formula  symmetry  functional  result
InCu8Mg3  P3m1  r2SCAN meta-GGA  imaginary part of the interband dielectric function at 3 eV 8.3; imaginary part of the interband dielectric function at 5 eV 4.6
AuVSc2N  P4/mmm  r2SCAN meta-GGA  imaginary part of the interband dielectric function at 3 eV 9.1; imaginary part of the interband dielectric function at 5 eV 8.2
YPt9In2  P4/mmm  r2SCAN meta-GGA  imaginary part of the interband dielectric function at 0.5 eV 37; imaginary part of the interband dielectric function at 0.75 eV 63; imaginary part of the interband dielectric function at 1 eV 47; imaginary part of the interband dielectric function at 1.25 eV 26; imaginary part of the interband dielectric function at 1.5 eV 22; imaginary part of the interband dielectric function at 2 eV 34
Al3Ag2  P-1  r2SCAN meta-GGA  imaginary part of the interband dielectric function at 3 eV 12; imaginary part of the interband dielectric function at 5 eV 2.8